DFT results

tetragonal MoO2(100)/rhombohedral CuInO2(11-20) stack by r²SCAN+rVV10 -> shortest interatomic distance across the interface 2.01 Å, interface dipole barrier 1.04 eV
Pm-3n Nb3Sn(110) on F-43m BP(110) by r²SCAN+rVV10 -> shortest interatomic distance across the interface 2.24 Å, interface dipole barrier -1.10 eV
cubic Laves phase ZrW2(110)/orthorhombic NdRhO3(100) stack by r²SCAN+rVV10 -> shortest interatomic distance across the interface 1.96 Å, interface dipole barrier -1.41 eV
hexagonal Zr3Al3C5(0001)/tetragonal AgAlS2(101) stack by r²SCAN+rVV10 -> shortest interatomic distance across the interface 2.29 Å, interface dipole barrier -1.15 eV
Pnma TiSi(001) on F-43m CdTe(110) by r²SCAN+rVV10 -> shortest interatomic distance across the interface 2.70 Å, interface dipole barrier -0.65 eV
cubic LaPd3(110)/rhombohedral CaGa2As2(11-20) stack by r²SCAN+rVV10 -> shortest interatomic distance across the interface 2.40 Å, interface dipole barrier 0.55 eV
NaCl-type NdSb(100)/tetragonal Ba2ZrO4(001) stack by r²SCAN+rVV10 -> shortest interatomic distance across the interface 2.17 Å, interface dipole barrier 2.75 eV
hcp Lu(10-10)/orthorhombic Ag3PS4(110) stack by r²SCAN+rVV10 -> shortest interatomic distance across the interface 2.53 Å, interface dipole barrier -1.11 eV
TiSi2(010) [Cmcm]/tetragonal BaMoO4(001) stack by r²SCAN+rVV10 -> shortest interatomic distance across the interface 1.89 Å, interface dipole barrier 0.33 eV
tetragonal InBi(102)/perovskite YScO3(110) stack by r²SCAN+rVV10 -> shortest interatomic distance across the interface 2.16 Å, interface dipole barrier 1.77 eV
R-3m Sb2Te3(0001) on Fd-3m C(111) by r²SCAN+rVV10 -> shortest interatomic distance across the interface 2.47 Å
P63/mmc Dy(10-10) on P4/mmm TlAlF4(001) by r²SCAN+rVV10 -> shortest interatomic distance across the interface 2.21 Å, interface dipole barrier 1.51 eV
orthorhombic YGe(010)/rhombohedral CsGeI3(11-20) stack by r²SCAN+rVV10 -> shortest interatomic distance across the interface 2.41 Å, interface dipole barrier -2.23 eV
fluorite-type NiSi2(110)/PbFCl-type LaSF(001) stack by r²SCAN+rVV10 -> shortest interatomic distance across the interface 2.36 Å, interface dipole barrier -0.04 eV
orthorhombic Ni3B(001)/monoclinic HgCdO2(100) stack by r²SCAN+rVV10 -> shortest interatomic distance across the interface 1.30 Å, interface dipole barrier 0.10 eV
I41/amd Sn(110) on P21/m V2O5(001) by r²SCAN+rVV10 -> shortest interatomic distance across the interface 2.17 Å, interface dipole barrier -2.66 eV
rhombohedral NaRhO2(10-11)/monoclinic Ga2S3(010) stack by r²SCAN+rVV10 -> shortest interatomic distance across the interface 1.91 Å
tetragonal Mn3Ga(112)/tetragonal Ag4SiO4(110) stack by r²SCAN+rVV10 -> shortest interatomic distance across the interface 1.97 Å, interface dipole barrier 0.62 eV
α-Al(111)/monoclinic MnPS3(001) stack by r²SCAN+rVV10 -> shortest interatomic distance across the interface 3.22 Å, interface dipole barrier -0.06 eV
rhombohedral Ni3S2(01-12)/ferroelectric orthorhombic HfO2(110) stack by r²SCAN+rVV10 -> shortest interatomic distance across the interface 1.89 Å, interface dipole barrier 1.68 eV
tetragonal TiAlN2(001) [rock salt (100)]/rhombohedral GeTe(11-20) stack by r²SCAN+rVV10 -> shortest interatomic distance across the interface 2.65 Å, interface dipole barrier -2.60 eV
α-Pt2Si(112)/tetragonal InGaP2(112) [zincblende (110)] stack by r²SCAN+rVV10 -> shortest interatomic distance across the interface 2.34 Å, interface dipole barrier 0.73 eV
tetragonal MoO2(100)/tetragonal NiSi3P4(102) stack by r²SCAN+rVV10 -> shortest interatomic distance across the interface 1.64 Å, interface dipole barrier 1.22 eV
TiSi2(021) [Cmcm]/orthorhombic LaCrO3(001) stack by r²SCAN+rVV10 -> shortest interatomic distance across the interface 1.67 Å, interface dipole barrier 1.25 eV
P21/c Pd7Se2(001) on P63/mmc MoSe2(0001) by r²SCAN+rVV10 -> shortest interatomic distance across the interface 2.48 Å, interface dipole barrier 0.04 eV
hexagonal TaB2(0001)/rhombohedral Al2O3(0001) stack by r²SCAN+rVV10 -> shortest interatomic distance across the interface 2.61 Å, interface dipole barrier 1.34 eV
hexagonal WC(11-20)/hexagonal BaAgSb(0001) stack by r²SCAN+rVV10 -> shortest interatomic distance across the interface 2.95 Å, interface dipole barrier 3.16 eV
Pm-3m TbHg(111) on R-3m B6O(10-11) by r²SCAN+rVV10 -> shortest interatomic distance across the interface 2.14 Å, interface dipole barrier -1.91 eV
CrB-type NiB(010)/cubic Hg3S2Cl2(100) stack by r²SCAN+rVV10 -> shortest interatomic distance across the interface 2.28 Å, interface dipole barrier -0.26 eV
cubic ScAl3(100)/trigonal SrMg2N2(10-11) stack by r²SCAN+rVV10 -> shortest interatomic distance across the interface 1.86 Å, interface dipole barrier 1.89 eV
hexagonal Ti2AlC(0001)/tetragonal AgAuF4(110) stack by r²SCAN+rVV10 -> shortest interatomic distance across the interface 2.03 Å, interface dipole barrier -1.07 eV
Im-3m Fe(100) on I4/mmm OsAl2(001) by r²SCAN+rVV10 -> shortest interatomic distance across the interface 2.35 Å, interface dipole barrier 0.56 eV